Calculated properties

trigonal Mg2CdZn3Te6 (space group P3m1), +2.4% equibiaxial strain in (0001), other strain components zero by ωB97X -> calculated E_g 5.91 eV
YPdZn4 (space group R3m) by MACE-MPA-0 (machine-learned potential) (remark: doubtful: the cell is unstable against strain in DFT) -> isotropic shear modulus μ (Hill approximation) 16.48 GPa, VRH-averaged elastic modulus E 46.35 GPa, elastic stiffness c11 112.5 GPa, elastic stiffness c12 65.90 GPa, elastic stiffness c13 66.27 GPa, elastic stiffness c33 116.6 GPa
orthorhombic CaCdCu4O6 (space group Pmm2) by SevenNet-l3i5 (machine-learned potential) -> isotropic shear modulus μ (Hill approximation) 26.24 GPa, VRH-averaged elastic modulus E 69.40 GPa, ν (Hill average) 0.322, polycrystalline P-wave velocity 4.261 km s⁻¹, isotropic aggregate V_S 2.182 km s⁻¹, elastic Debye temperature θ_D 312.6 K
orthorhombic Nb5Cr (space group Cmmm), external pressure of 10 GPa by DFT (r2SCAN) -> D(E) averaged from about 0.2 eV below to about 0.2 eV above E_F 1.151 states/eV per atom
RhAl3 (space group Cmcm) by WC -> D(E) averaged from about 0.2 eV below to about 0.2 eV above E_F 0.257 states/eV per atom
Ba2CaB2Se6 (space group C2/m) by SevenNet-l3i5+D3(BJ) (machine-learned potential) -> ΔE_f -1.19 eV/atom
tetragonal ZrTiRh (space group P4/nmm) by hybrid DFT (HSE06) -> elastic stiffness c33 206.1 GPa, elastic stiffness c44 85.91 GPa, ν (Hill average) 0.308, polycrystalline P-wave velocity 5.720 km s⁻¹, isotropic aggregate V_S 3.011 km s⁻¹, elastic Debye temperature θ_D 389.2 K
monoclinic K2CdThTe4 (space group P2/m) by DFT (PBEsol) -> isotropic aggregate V_S 1.396 km s⁻¹, elastic Debye temperature θ_D 142.1 K